First-principles data

Σ17 (410)[001] symmetric tilt grain boundary in bcc Mo | r2SCAN | minimum Mo-Mo distance: 2.54 Å